Task: estimate the PBEsol result for Co2Mo (Immm, no. 71).
Answer: density 10.10 g/cm³, mean distance to the nearest neighbour 2.504 Å, lattice constant a 2.566 Å, lattice constant b 3.573 Å, lattice constant c 7.667 Å and mean distance from the Mo site to its 12 nearest neighbours 2.557 Å

Task: estimate the r2SCAN result for Co5Ru (Cmmm, no. 65).
Answer: density 9.501 g/cm³, mean distance to the nearest neighbour 2.486 Å, lattice constant a 3.605 Å, lattice constant b 10.72 Å, lattice constant c 3.578 Å and mean distance from the Co site to its 12 nearest neighbours 2.531 Å

Task: estimate the r2SCAN result for Al2NbCu (P4/mmm, no. 123).
Answer: density 5.917 g/cm³, mean distance to the nearest neighbour 2.731 Å, lattice constant a 3.963 Å, lattice constant c 3.759 Å and mean distance from the Cu site to its 12 nearest neighbours 2.755 Å

Task: estimate the r2SCAN result for Sr2NaO6I (R-3, no. 148).
Answer: density 5.184 g/cm³, mean distance to the nearest neighbour 2.050 Å, lattice constant a 5.816 Å, lattice constant c 13.82 Å and mean distance from the Na site to its 6 nearest neighbours 2.263 Å

Task: estimate the r2SCAN result for TaB2 (P63/mmc).
Answer: density 11.52 g/cm³, mean distance to the nearest neighbour 1.955 Å, lattice constant a 3.043 Å, lattice constant c 14.57 Å and mean distance from the Ta site to its 10 nearest neighbours 2.411 Å
As measured, TaB2 (AlB2 type, P6/mmm) has a density of 12.6 g/cm³ (X-ray).

Task: estimate the r2SCAN result for Y3LaSb2Se2 (Pm, no. 6).
Answer: density 5.957 g/cm³, mean distance to the nearest neighbour 2.989 Å, lattice constant a 7.418 Å, lattice constant b 4.309 Å, lattice constant c 7.470 Å and β of the conventional cell 109.6 °

Q: What does r2SCAN give for Al2Pt2CaMg (P-3m1, no. 164)?
A: The density is 7.406 g/cm³, the mean distance to the nearest neighbour is 2.700 Å, the lattice constant a is 4.368 Å, the lattice constant c is 6.899 Å and the mean distance from the Ca site to its 14 nearest neighbours is 3.321 Å.

Task: estimate the r2SCAN result for Zn6SSe2Te3 (P3m1, no. 156).
Answer: density 5.323 g/cm³, mean distance to the nearest neighbour 2.485 Å, lattice constant a 4.134 Å, lattice constant c 20.34 Å and mean distance from the Zn site to its 4 nearest neighbours 2.538 Å